Calculated properties

When CaCdNb4O12 (C2/m, No. 12) (ε_[010] = -1%, uniaxial) is calculated with HSE06, the theoretical E_g^dir is 4.905 eV, the total energy per atom referenced to zero strain is 0.816 meV per atom and the σ_uniaxial (tensile > 0) is -1.890 GPa.
We ran HSE06+BSE on Mg4Nb2O9 (P-3c1, No. 165) and found that its lowest direct exciton binding energy is 1.242 eV, its lowest dipole-allowed exciton energy is 4.341 eV and its refractive index at 589 nm including excitonic effects is 2.014.